[HSE06] 4H-SiC (P63mc), Re on C's site, on the 2a site with 4 Si neighbours at a mean 1.89 Å: shortest Re–Si separation, defect charge 0 = 2.18 Å, magnitude of the Re displacement from its lattice site for defect charge 0 = 1.01 Å, shortest Re–Si separation, defect charge -1 = 2.16 Å, magnitude of the Re displacement from its lattice site for defect charge -1 = 1.04 Å